Simulation summary

When Br4CrLi (space group P2/m) is calculated with HISS, the largest atomic spin magnetic moment is 3.059 Bohr magnetons.